{"formula": "Se3 Sr1", "sg": "#4", "xc": "r²SCAN+rVV10", "electron effective mass in a direction tilted 6 degrees from the c axis [m_0]": 0.35, "electron effective mass me* along the b direction [m_0]": 0.52, "CB effective mass me* at 6° from the a* direction [m_0]": 0.58}
{"formula": "Cu2FeScO4", "sg": "P-3m1", "xc": "r²SCAN+U", "conduction-band effective mass parallel to the ab plane [m_0]": 13}
{"formula": "gold(II) sulfate", "sg": "#2", "xc": "r²SCAN+rVV10", "CB effective mass me* at 6° from the a* direction [m_0]": 2.4, "electron effective mass in a direction tilted 7 degrees from the c axis [m_0]": 21}
{"formula": "Ca3 Na1 O6 Ru1", "sg": "#167", "xc": "r2SCAN meta-GGA", "conduction-band effective mass parallel to the ab plane [m_0]": 8.9, "electron mass parallel to the c-axis [m_0]": 10}
{"formula": "Br1 Co1 O2 Sr1", "sg": "#63", "xc": "r²SCAN+U", "electron mass parallel to the c-axis [m_0]": 0.78, "effective mass of electrons along the crystallographic a axis [m_0]": 2.0}
{"formula": "Cl8 Ga2 Mg3", "sg": "#12", "xc": "r²SCAN+rVV10", "CB effective mass me* at 18° from the a* direction [m_0]": 1.2, "electron effective mass in a direction tilted 18 degrees from the c axis [m_0]": 2.2, "electron effective mass me* along the b direction [m_0]": 6.0}
{"formula": "C16H16BrNO", "sg": "P21", "xc": "r²SCAN+rVV10", "effective mass of electrons along the crystallographic a axis [m_0]": 0.93, "electron effective mass me* along the b direction [m_0]": 13}
{"formula": "TlCuF5", "sg": "C2/c", "xc": "r2SCAN meta-GGA", "electron effective mass in a direction tilted 5 degrees from the c axis [m_0]": 5.2, "electron effective mass me* along the b direction [m_0]": 14, "CB effective mass me* at 5° from the a* direction [m_0]": 27}
{"formula": "P1 S1 Se3 Y1", "sg": "#2", "xc": "r²SCAN+rVV10", "effective electron mass at 19° to the a direction [m_0]": 0.56, "conduction-band effective mass 17° off the ac-plane normal [m_0]": 0.83, "electron effective mass in a direction tilted 20 degrees from the c axis [m_0]": 2.3}
{"formula": "I2 S1 Yb2", "sg": "#166", "xc": "r²SCAN+rVV10", "conduction-band effective mass parallel to the ab plane [m_0]": 0.37, "electron mass parallel to the c-axis [m_0]": 6.9}
{"formula": "iron thiophosphate", "sg": "#12", "xc": "r²SCAN+rVV10", "effective mass of electrons along the crystallographic a axis [m_0]": 4.8}
{"formula": "Ge1 La1 Se3", "sg": "#14", "xc": "r²SCAN+rVV10", "CB effective mass me* at 11° from the a* direction [m_0]": 0.46, "electron effective mass me* along the b direction [m_0]": 0.78, "electron effective mass in a direction tilted 11 degrees from the c axis [m_0]": 3.1}
{"formula": "O6 Sn1 Ti1 Zr1", "sg": "#102", "xc": "r2SCAN meta-GGA", "conduction-band effective mass parallel to the ab plane [m_0]": 2.6, "electron mass parallel to the c-axis [m_0]": 0.75}
{"formula": "Ca3 O6 Rh1 Sc1", "sg": "#167", "xc": "r2SCAN meta-GGA", "conduction-band effective mass parallel to the ab plane [m_0]": 6.6, "electron mass parallel to the c-axis [m_0]": 4.6}
{"formula": "Ba3O2(AsO4)", "sg": "Cmc21", "xc": "r2SCAN meta-GGA", "electron mass parallel to the c-axis [m_0]": 0.36}
{"formula": "CmSeCl", "sg": "#62", "xc": "r2SCAN meta-GGA", "effective mass of electrons along the crystallographic a axis [m_0]": 0.73, "electron effective mass me* along the b direction [m_0]": 0.76, "electron mass parallel to the c-axis [m_0]": 1.0}
{"formula": "Cr1 Na4 Sc3 Te8", "sg": "#166", "xc": "r²SCAN+rVV10", "conduction-band effective mass parallel to the ab plane [m_0]": 0.74, "electron mass parallel to the c-axis [m_0]": 1.5}
{"formula": "Br9 Hg1 Mn2 Rb3", "sg": "#164", "xc": "r²SCAN+U+rVV10", "conduction-band effective mass parallel to the ab plane [m_0]": 0.24, "electron mass parallel to the c-axis [m_0]": 0.30}
{"formula": "hydrazinium pentazolate", "sg": "#14", "xc": "r²SCAN+rVV10", "electron mass 17° off the [101̄] direction [m_0]": 2.1, "electron effective mass me* along the b direction [m_0]": 2.1, "electron mass 6° off the [101] direction [m_0]": 4.8}
{"formula": "CaMgGeO₄ olivine", "xc": "r2SCAN meta-GGA", "electron mass parallel to the c-axis [m_0]": 0.41, "electron effective mass me* along the b direction [m_0]": 0.46, "effective mass of electrons along the crystallographic a axis [m_0]": 0.47}
{"formula": "sodium yttrium orthosilicate", "sg": "#62", "xc": "r2SCAN meta-GGA", "electron mass parallel to the c-axis [m_0]": 0.54, "electron effective mass me* along the b direction [m_0]": 0.54, "effective mass of electrons along the crystallographic a axis [m_0]": 0.55}
{"formula": "ThV4O12", "sg": "I41/acd", "xc": "r2SCAN meta-GGA", "conduction-band effective mass parallel to the ab plane [m_0]": 4.4}
{"formula": "C18H18O6Zn", "sg": "C2", "xc": "r²SCAN+rVV10", "electron effective mass me* along the b direction [m_0]": 2.0, "electron effective mass at 15° from c* [m_0]": 17}
{"formula": "Au1 F5 Rh1", "sg": "#15", "xc": "r2SCAN meta-GGA", "electron effective mass at 7° from c* [m_0]": 5.2, "electron effective mass me* along the b direction [m_0]": 6.0, "effective electron mass at 7° to the a direction [m_0]": 19}